melt-quenched amorphous InGaZnO4 (quench rate 3 K/ps), O atom (bonded to 2 In and 1 Ga; 3.12 Å from the defect) at an O vacancy holding one H (charge -1; as H on metal; the missing O was bonded to 1 Ga and 2 Zn; nearest metals Ga at 1.8 Å, Zn at 2.0 Å, Zn at 2.7 Å, Ga at 3.0 Å and Ga at 3.3 Å)
functional: r2SCAN meta-GGA
remark: such values missed their lab check; a learned potential made the glass; metals trap two of the electrons, and in HSE06 such forms are almost never as stable as charge +1; includes a lasting rearrangement of the glass
¹⁷O C_Q: 4.44 MHz
EFG asymmetry parameter η: 0.09